[r2SCAN meta-GGA] PbB2ZrO6 (R-3), Ga substituting for Pb, 1 in 7: unit-cell parameter a = 5.055 angstrom, cell length c = 16.54 angstrom, mean dopant–neighbour distance over the 6 closest atoms = 2.444 angstrom, volume change per atom = -1.748 %
[r2SCAN meta-GGA] NiCuSn6 (R-3, No. 148): unit-cell parameter a = 6.236 angstrom, cell length c = 16.38 angstrom
[r2SCAN meta-GGA] FeNi2 (P-62m, No. 189): unit-cell parameter a = 6.836 angstrom, cell length c = 2.448 angstrom
[DFT (PBEsol)] Ti4MnSe8 (R-3m, No. 166): unit-cell parameter a = 7.002 angstrom, cell length c = 18.74 angstrom
[r2SCAN meta-GGA] LaAu4ZnAl2 (R-3m, No. 166): unit-cell parameter a = 4.405 angstrom, cell length c = 27.54 angstrom
[r2SCAN meta-GGA] LaCoPdP2 (Cmme, No. 67), Pt incorporated on the Pd sublattice, 1 of 6 replaced: unit-cell parameter a = 5.874 angstrom, b = 5.893 angstrom, cell length c = 9.394 angstrom, mean dopant–neighbour distance over the 4 closest atoms = 2.526 angstrom, volume change per atom = -0.029 %
[r2SCAN meta-GGA] TaPt9Ga2 (P4/mmm, No. 123): unit-cell parameter a = 3.940 angstrom, cell length c = 11.75 angstrom
[r2SCAN meta-GGA] D022 VPd3 (I4/mmm, No. 139): unit-cell parameter a = 3.854 angstrom, cell length c = 7.784 angstrom; vs experiment: a = 3.847, c = 7.753 Å (D022)
[HSE06 hybrid DFT] VGaO3 (Cmcm) (remark: not the ground state): unit-cell parameter a = 3.110 angstrom, b = 12.10 angstrom, cell length c = 5.351 angstrom, ρ = 5.562 g cm⁻³, mean NN distance = 1.886 angstrom, minimum interatomic distance = 1.846 angstrom
[r2SCAN meta-GGA] CaCr2B6 (Immm, No. 71): unit-cell parameter a = 3.029 angstrom, b = 6.556 angstrom, cell length c = 8.269 angstrom
[r2SCAN meta-GGA] Sr2Rh2Ga3 (C2/m, No. 12), Ni incorporated on the Rh sublattice, 1 of 8 replaced (remark: doubtful: the cells may differ in a second way, such as a distortion that only some of them made, so their differences needn't come from the stated change): unit-cell parameter a = 11.13 angstrom, b = 3.969 angstrom, cell length c = 7.655 angstrom
[r2SCAN meta-GGA] Ta4AlB10 (P6/mmm, No. 191), Nb incorporated on the Ta sublattice (site 1 of 2), 8.33% Nb substitution: unit-cell parameter a = 3.054 angstrom, cell length c = 16.78 angstrom, mean dopant–neighbour distance over the 12 closest atoms = 2.467 angstrom, volume change per atom = 0.111 %
[r²SCAN+D3(BJ)] ordered In0.25Ga0.75Te0.25S0.75 (P3m1, No. 156), Zn incorporated on the Ga sublattice (site 1 of 3), 1 of 12 replaced: unit-cell parameter a = 3.781 angstrom, cell length c = 15.86 angstrom, mean dopant–neighbour distance over the 4 closest atoms = 2.394 angstrom, volume change per atom = -1.422 %
[HSE06 hybrid DFT] GaPOS3 (P1, No. 1), Cl incorporated on the O sublattice, 16.7% Cl substitution: unit-cell parameter a = 5.434 angstrom, b = 5.654 angstrom, cell length c = 5.706 angstrom, mean distance between the dopant and the closest atom = 2.194 angstrom, volume change per atom = 2.850 %
[r2SCAN meta-GGA] SrCuBi (P6_3/mmc, No. 194), Cd incorporated on the Cu sublattice, 1 of 8 replaced: unit-cell parameter a = 4.686 angstrom, cell length c = 8.949 angstrom, mean dopant–neighbour distance over the 3 closest atoms = 2.853 angstrom, volume change per atom = 2.324 %
[r2SCAN meta-GGA] NbIr (P4/mmm), Rh substituting for Nb, 6.25% Rh: unit-cell parameter a = 2.855 angstrom, cell length c = 3.865 angstrom, mean dopant–neighbour distance over the 12 closest atoms = 2.748 angstrom, volume change per atom = -0.568 %
[DFT (PBEsol)] nickel aluminate (I4_1/amd, No. 141), Ag incorporated on the Al sublattice, 1 of 8 replaced: unit-cell parameter a = 5.740 angstrom, cell length c = 8.210 angstrom, mean dopant–neighbour distance over the 6 closest atoms = 2.194 angstrom, volume change per atom = 2.883 %
[r2SCAN meta-GGA] La2Pt5Zn5 (Pmmm, No. 47), Co incorporated on the Pt sublattice (next to 6 Zn), 1 of 10 replaced: unit-cell parameter a = 4.245 angstrom, b = 5.332 angstrom, cell length c = 9.495 angstrom, mean dopant–neighbour distance over the 6 closest atoms = 2.585 angstrom, volume change per atom = -1.389 %
[r2SCAN meta-GGA] Sc2Al3N5 (Imm2), S substituting for N (next to 4 Al), 1 in 25: unit-cell parameter a = 3.239 angstrom, b = 16.66 angstrom, cell length c = 4.524 angstrom, mean dopant–neighbour distance over the 4 closest atoms = 2.275 angstrom, volume change per atom = 2.740 %
[r2SCAN meta-GGA] Zr2O (P4_2/mnm, No. 136): unit-cell parameter a = 5.406 angstrom, cell length c = 3.291 angstrom, ρ = 6.853 g cm⁻³, mean NN distance = 2.209 angstrom, mean Zr–neighbor distance (3 nearest neighbors) = 2.273 angstrom
[r2SCAN meta-GGA] ordered YMg0.5Zn11.5 (Cm, No. 8): unit-cell parameter a = 10.17 angstrom, b = 8.843 angstrom, cell length c = 10.15 angstrom
[r2SCAN meta-GGA] Pb3Sn2HgTe6 (Pm, No. 6), Bi incorporated on the Pb sublattice (site 2 of 3), 1 of 6 replaced: unit-cell parameter a = 7.896 angstrom, b = 4.509 angstrom, cell length c = 11.16 angstrom, mean dopant–neighbour distance over the 6 closest atoms = 3.183 angstrom, volume change per atom = -0.756 %
[r2SCAN meta-GGA] InB3P2As2 (Amm2, No. 38): unit-cell parameter a = 3.512 angstrom, b = 7.169 angstrom, cell length c = 10.29 angstrom
[r2SCAN meta-GGA] PbCdSn2Se4 (P-1, No. 2), Sb incorporated on the Pb sublattice, 1 of 4 replaced: unit-cell parameter a = 4.176 angstrom, b = 7.317 angstrom, cell length c = 7.433 angstrom, mean dopant–neighbour distance over the 6 closest atoms = 2.931 angstrom, volume change per atom = -0.971 %